Simulation summary

| Compound | Space group | Theory | Shear modulus of elasticity [GPa] | Tensile modulus [GPa] |
|---|---|---|---|---|
| YZr2Se | P4/nmm | r²SCAN | 42 | 108 |